compound, system, method, remark, result
3-atom Au cluster on the Rh(111) surface, "lowest-energy structure found, unreacted with the surface", RPBE, the same calculation in r2SCAN+rVV10 missed its lab check, binding energy per atom against isolated adatoms (positive if bound) 0.09 eV; energy to detach one atom as an isolated adatom 0.20 eV; energy per atom relative to the bulk metal -0.08 eV; binding energy per atom against free atoms (positive if bound) 2.53 eV
3-atom Bi cluster on the bare m-HfO2(-111) surface, "lowest-energy structure found, unreacted with the surface", r2SCAN+rVV10, this method missed its lab check, binding energy per atom against isolated adatoms (positive if bound) 1.14 eV; energy to detach one atom as an isolated adatom 1.72 eV; binding energy per atom against free atoms (positive if bound) 2.10 eV
a 3-atom Cu cluster on α-cristobalite SiO2(101) with 4.9 single silanols per nm², "lowest form found, unreacted with the surface", rev-vdW-DF2, the same calculation in r2SCAN+rVV10 missed its lab check; may include a change of the surface itself, binding energy per atom against isolated adatoms (positive if bound) 1.16 eV; energy to detach one atom as an isolated adatom 1.09 eV; energy per atom relative to the bulk metal 1.98 eV; binding energy per atom against free atoms (positive if bound) 1.62 eV
5-atom Mo cluster on the Cu(111) surface, "lowest-energy structure found, unreacted with the surface", RPBE, the same calculation in r2SCAN+rVV10 missed its lab check, binding energy per atom against isolated adatoms (positive if bound) 1.72 eV; energy to detach one atom as an isolated adatom 1.70 eV; energy per atom relative to the bulk metal 1.90 eV; binding energy per atom against free atoms (positive if bound) 3.75 eV; energy to split into adsorbed clusters of 3 and 2 atoms 1.10 eV
3-atom Ru cluster on the Ti(0001) surface, "lowest-energy structure found, unreacted with the surface", r2SCAN+rVV10, this method missed its lab check; the slab's magnetism may be an artefact, binding energy per atom against isolated adatoms (positive if bound) 0.14 eV; energy to detach one atom as an isolated adatom 0.21 eV; energy per atom relative to the bulk metal 0.07 eV; binding energy per atom against free atoms (positive if bound) 6.60 eV
clean α-Al2O3(0001) surface with an adsorbed Pt_6 cluster, "lowest-energy structure found, unreacted with the surface", PBEsol, the same calculation in r2SCAN+rVV10 missed its lab check, binding energy per atom against isolated adatoms (positive if bound) 2.06 eV; energy to detach one atom as an isolated adatom 2.91 eV; energy per atom relative to the bulk metal 1.82 eV; energy to split into adsorbed clusters of 4 and 2 atoms 3.00 eV; energy to split into adsorbed clusters of 3 and 3 atoms 3.18 eV
"Ta_2 on Ru(0001)-(2×2)-O (0.25 ML, hcp sites)", "energetically lowest form found, including reactive binding to the surface", r2SCAN+rVV10, "this method missed its lab check; it reacts with the surface, and a lower structure may well be missing; the slab's magnetism may be an artefact", binding energy per atom against isolated adatoms (positive if bound) 1.17 eV; energy per atom relative to the bulk metal -1.54 eV; binding energy per atom against free atoms (positive if bound) 9.85 eV
titanium cluster (n = 3) on a bare AlN(10-10) substrate, "lowest-energy structure found, unreacted with the surface", rev-vdW-DF2, the same calculation in r2SCAN+rVV10 missed its lab check; its magnetic state differs between methods; the flat form isn't level, binding energy per atom against isolated adatoms (positive if bound) 0.43 eV; energy per atom relative to the bulk metal 0.91 eV; binding energy per atom against free atoms (positive if bound) 4.48 eV
manganese cluster (n = 6) on a bare TiN(100) substrate, "lowest-energy structure found, unreacted with the surface", RPBE, the same calculation in r2SCAN+rVV10 missed its lab check, binding energy per atom against isolated adatoms (positive if bound) 1.03 eV; energy to detach one atom as an isolated adatom 0.92 eV; binding energy per atom against free atoms (positive if bound) 2.05 eV; energy to split into adsorbed clusters of 4 and 2 atoms 1.80 eV; energy to split into adsorbed clusters of 3 and 3 atoms 2.11 eV
a 6-atom Ag cluster on bare InP(110), "lowest form found, unreacted with the surface", PBEsol, "the same calculation in r2SCAN+rVV10 missed its lab check; a larger cell may hold a lower, longer shape", binding energy per atom against isolated adatoms (positive if bound) 0.49 eV; energy per atom relative to the bulk metal 0.64 eV; binding energy per atom against free atoms (positive if bound) 2.44 eV; energy to split into adsorbed clusters of 4 and 2 atoms -0.33 eV; energy to split into adsorbed clusters of 3 and 3 atoms 0.37 eV
6-atom Ti cluster on the Mo(110) surface, "lowest-energy structure found, unreacted with the surface", PBEsol, the same calculation in r2SCAN+rVV10 missed its lab check, binding energy per atom against isolated adatoms (positive if bound) 0.44 eV; energy to detach one atom as an isolated adatom 0.53 eV; energy per atom relative to the bulk metal -0.26 eV; binding energy per atom against free atoms (positive if bound) 6.08 eV; energy to split into adsorbed clusters of 4 and 2 atoms 0.53 eV; energy to split into adsorbed clusters of 3 and 3 atoms 0.70 eV
"2-atom Cu cluster on the bare, p(2×2)-reconstructed Ge(100) surface with buckled dimers", "lowest-energy structure found, unreacted with the surface", rev-vdW-DF2, the same calculation in r2SCAN+rVV10 missed its lab check; an atom lies within the surface, binding energy per atom against isolated adatoms (positive if bound) 0.39 eV; energy to detach one atom as an isolated adatom 0.78 eV; energy per atom relative to the bulk metal 0.62 eV; binding energy per atom against free atoms (positive if bound) 2.98 eV
a 6-atom Mo cluster on monolayer 1T-SnS2, "lowest form found, unreacted with the surface", HSE06+D3(BJ)//r2SCAN+rVV10, the same calculation in r2SCAN+rVV10 missed its lab check; rests on an intact structure that is metastable against reacting with the surface, binding energy per atom against isolated adatoms (positive if bound) 0.10 eV; binding energy per atom against free atoms (positive if bound) 3.93 eV; energy to split into adsorbed clusters of 4 and 2 atoms 1.49 eV
Pd_2 cluster on the clean Ta-terminated θ-TaN(0001) surface, "lowest-energy structure found, unreacted with the surface", PBEsol, the same calculation in r2SCAN+rVV10 missed its lab check, binding energy per atom against isolated adatoms (positive if bound) 0.00 eV; energy to detach one atom as an isolated adatom 0.00 eV; energy per atom relative to the bulk metal -0.98 eV; binding energy per atom against free atoms (positive if bound) 5.42 eV
Au_4 cluster on the clean W-terminated WC(0001) surface, "lowest-energy structure found, unreacted with the surface", RPBE, "the same calculation in r2SCAN+rVV10 missed its lab check; a larger cell may hold a lower, longer shape", binding energy per atom against isolated adatoms (positive if bound) -0.05 eV; energy to detach one atom as an isolated adatom -0.04 eV; energy per atom relative to the bulk metal -0.52 eV; binding energy per atom against free atoms (positive if bound) 2.98 eV; energy to split into adsorbed clusters of 2 and 2 atoms 0.02 eV
"6-atom Ta cluster on the bare (001) surface of tetragonal, β-Mo2N-type W2N", "lowest-energy structure found, unreacted with the surface", PBEsol, "the same calculation in r2SCAN+rVV10 missed its lab check; a larger cell may hold a lower, longer shape; rests on an intact structure that is metastable against reacting with the surface; the surface is metastable, as it has a lower form", binding energy per atom against isolated adatoms (positive if bound) 0.81 eV; energy to detach one atom as an isolated adatom 0.98 eV; energy per atom relative to the bulk metal 0.79 eV; binding energy per atom against free atoms (positive if bound) 8.15 eV; energy to split into adsorbed clusters of 4 and 2 atoms 1.44 eV; energy to split into adsorbed clusters of 3 and 3 atoms 1.96 eV
3-atom Ir cluster on β-Si3N4(0001) with 6.0 Si-H and 6.0 NH per nm², "energetically lowest form found, including reactive binding to the surface", PBEsol, "the same calculation in r2SCAN+rVV10 missed its lab check; it reacts with the surface, and a lower structure may well be missing", binding energy per atom against isolated adatoms (positive if bound) 1.68 eV; energy per atom relative to the bulk metal 2.03 eV; binding energy per atom against free atoms (positive if bound) 6.35 eV
a 4-atom Pd cluster on monolayer MoS2, "lowest form found, unreacted with the surface", rev-vdW-DF2, the same calculation in r2SCAN+rVV10 missed its lab check, binding energy per atom against isolated adatoms (positive if bound) 0.21 eV; energy to detach one atom as an isolated adatom 0.35 eV; energy per atom relative to the bulk metal 1.48 eV; binding energy per atom against free atoms (positive if bound) 2.55 eV; energy to split into adsorbed clusters of 2 and 2 atoms 0.59 eV
titanium cluster (n = 6) on a bare TiC(100) substrate, "lowest-energy structure found, unreacted with the surface", PBEsol, "the same calculation in r2SCAN+rVV10 missed its lab check; a larger cell may hold a lower, longer shape; rests on an intact structure that is metastable against reacting with the surface", binding energy per atom against isolated adatoms (positive if bound) 0.62 eV; energy to detach one atom as an isolated adatom 0.86 eV; energy per atom relative to the bulk metal 0.65 eV; binding energy per atom against free atoms (positive if bound) 5.17 eV; energy to split into adsorbed clusters of 4 and 2 atoms 1.02 eV; energy to split into adsorbed clusters of 3 and 3 atoms 0.71 eV
4-atom Ir cluster on the Ag(111) surface, "lowest-energy structure found, unreacted with the surface", RPBE, the same calculation in r2SCAN+rVV10 missed its lab check, binding energy per atom against isolated adatoms (positive if bound) 1.77 eV; energy to detach one atom as an isolated adatom 2.88 eV; energy per atom relative to the bulk metal 2.16 eV; binding energy per atom against free atoms (positive if bound) 4.36 eV; energy to split into adsorbed clusters of 2 and 2 atoms 3.01 eV
Re_3 cluster on graphene, "lowest-energy structure found, unreacted with the surface", rev-vdW-DF2, the same calculation in r2SCAN+rVV10 missed its lab check, binding energy per atom against isolated adatoms (positive if bound) 3.24 eV; energy to detach one atom as an isolated adatom 4.32 eV; energy per atom relative to the bulk metal 4.64 eV; binding energy per atom against free atoms (positive if bound) 3.44 eV
2-atom Au cluster on a single sheet of h-BN, "lowest-energy structure found, unreacted with the surface", rev-vdW-DF2, the same calculation in r2SCAN+rVV10 missed its lab check, binding energy per atom against isolated adatoms (positive if bound) 1.28 eV; energy to detach one atom as an isolated adatom 2.55 eV; energy per atom relative to the bulk metal 1.71 eV; binding energy per atom against free atoms (positive if bound) 1.66 eV
"Rh_2 cluster on Si(100)-(2×1) with H on both dimer atoms, one apiece", "energetically lowest form found, including reactive binding to the surface", PBEsol, "the same calculation in r2SCAN+rVV10 missed its lab check; an atom lies within the surface; it reacts with the surface, and a lower structure may well be missing", binding energy per atom against isolated adatoms (positive if bound) 0.23 eV; energy per atom relative to the bulk metal 0.45 eV; binding energy per atom against free atoms (positive if bound) 6.22 eV
adsorbed indium cluster of 3 atoms on single-layer WSe2, "lowest-energy structure found, unreacted with the surface", rev-vdW-DF2, the same calculation in r2SCAN+rVV10 missed its lab check, binding energy per atom against isolated adatoms (positive if bound) 0.43 eV; energy to detach one atom as an isolated adatom 0.82 eV; binding energy per atom against free atoms (positive if bound) 1.37 eV